Calculated properties

Formula	Symmetry	Method	Calculated band-gap energy [eV]	experimental value
Bi2AlS4Cl	C2/m	HSE06	2.49	-
FeIr2	I4/mmm	HSE06	0.00	-
Cs2U3PuO12	R-3m	r2SCAN+U	1.81	-
V4GaAl4	I4/mmm	r2SCAN	0.00	-
Sr3Ru4Ge4	I-43m	r2SCAN	0.00	-
Ba2GaRuO6	Fm-3m	HSE06	2.24	-
Hf4FeZn	P4/mcc	r2SCAN	0.00	-
CuMoO4	P2_1/c	HSE06	3.77	-
ZnVP2O7	P-1	HSE06	2.62	-
Rb2BeO2	P21/c	HSE06	4.29	-
SrVO3	P4/mbm	HSE06	1.51	-
Li2SrSnSe4	I-42m	HSE06	2.61	-
ordered Mg0.5Zn0.5Se	P3m1	HSE06	2.78	-
IrSi3As2	P1	HSE06	1.03	-
MoCrPt6	P4/mmm	r2SCAN	0.00	-
GaTiSbO6	P4_2nm	HSE06	3.43	-
Ca3YMg4	P4/mmm	r2SCAN	0.00	-
C8H16N6NiO4	P2_1/c	HSE06	4.58	-
HfV2	P63/mmc	r2SCAN	0.00	HfV2 (C15 Laves (MgCu2 type), Fd-3m): band gap = 0 eV (a metal, no gap)
SbOCl	C2/m	HSE06	3.94	-
Bi4GeS7	Cm	HSE06	1.31	-
InBi	Fm-3m	HSE06	0.00	-
Ba2LaPaAs4	P2/m	HSE06	0.47	-
BiMnIn2S6	P2_1/m	r2SCAN+rVV10	0.72	-